Calculated properties

* B4 W1 in Immm, #71: LDA (VWN) density of states within about 0.2 eV of the Fermi level 0.084 states/eV per atom
* NbReSi in P-62m: DFT-LDA density of states within about 0.2 eV of the Fermi level 0.698 states/eV per atom
* W1 Zr2 in Cmmm, #65: WC density of states within about 0.2 eV of the Fermi level 1.325 states/eV per atom
* SnSiO4 in P2: DFT-LDA mean electron effective mass 0.52 m_e